crystal, space group, case, functional, remark, result
PbCdZn2Se4, I-4, "(100) surface, 12.2 Å film", PBEsol, "doubtful: the cells may differ in a second way, such as a distortion that only some of them made, so their differences needn't come from the stated change", E_vac − E_VBM 5.22 eV
intermetallic Ta4Co7Ag, R-3m, "V(Ta)⁰ center (next to 3 Ag, 9 Co and 4 Ta), 36-atom cell", r2SCAN, doubtful: two programs disagree under PBEsol, cell spin magnetic moment 33.97 Bohr magnetons
chalcopyrite AlCuS2, I-42d, "Pt(Al) center, 1 in 8", PBEsol, -, substitution energy E_sub 3.41 eV
potassium tantalum oxide (KTaO3), Cmmm, "V(Ta)⁰ center, 40-atom cell, from the pure elements", r2SCAN, -, E_f 14.76 eV
intermetallic WIr2In (1 1 0), P4/mmm, 4.0 Å film, HSE06, -, computed energy gap 0.00 eV
titanium iridium germanide (TiIrGe), Pnma, -, r2SCAN+D3(BJ), -, DOS within ~0.4 eV of EF 0.642 states/eV per atom
Cl6KMgSb, P312, -, PBEsol, -, Hill shear modulus 6.36 GPa; Young's modulus (Voigt–Reuss–Hill average) 16.83 GPa; C11 33.93 GPa; C12 19.63 GPa; C13 10.73 GPa
palladium nickel germanide (PdNiGe2), P21/m, -, vdW-DF-cx, -, DOS within ~0.4 eV of EF 0.330 states/eV per atom
thallium aluminum iodide (TlAlI4), P21/c, "V(I)⁰ center (site 2 of 4), 24-atom cell, from the pure elements", HSE06, -, E_f 2.65 eV
Ni2CuIn2, P-3m1, "(10-10) surface, 10.7 Å film", N12, -, workfunction 3.91 eV
intermetallic AgCu2Sn4, -, "(10-11)-oriented film, about 7 Å thick (on the ordered crystal's own axes)", LDA, -, computed energy gap 0.00 eV
intermetallic IrCo2Pt, P4/nmm, "Ga(Pt) center, 1 in 8", PBEsol, -, substitution energy E_sub -0.84 eV